r²SCAN+rVV10 run on α-quartz SiO2(10-10) with 7.6 vicinal OH/nm², surface O atom (bonded to Si, and to In of the adsorbate; accepting an H bond from O; 0.3 Å below the adsorbate-free surface's top heavy atom) beside the adsorbed product of the step O-H* + InMe3 → O-InMe2* + CH4, surface coverage 0.76 nm⁻² (remark: the product may have lower forms) finished: bond length O-Si = 1.59 Å, bond length O-In (to the adsorbate) = 2.14 Å, hydrogen-bond length from H to its acceptor (accepted from O) = 1.59 Å